Simulation summary

According to HSE06 on r2SCAN+rVV10 geometries, a free-standing (010) film of 6 cation layers cut from monoclinic (P21/c) ZrO2 (in-plane lattice relaxed, with areas as cut, bare) (remark: not checked against measurements; the k-mesh can miss a band edge) has an ionisation energy (mean of both faces) of 8.97 eV, an electron affinity (mean of both faces) of 3.81 eV and a computed band gap (counting any surface states) of 5.2 eV.
According to r2SCAN+rVV10, a free-standing (110) film of 8 cation layers cut from monoclinic (P21/c) HfO2 (at +3% biaxial strain, bare) (remark: not checked against measurements; the k-mesh can miss a band edge) has an ionisation energy (mean of both faces) of 6.20 eV, an electron affinity (mean of both faces) of 1.90 eV and a computed band gap (counting any surface states) of 4.3 eV.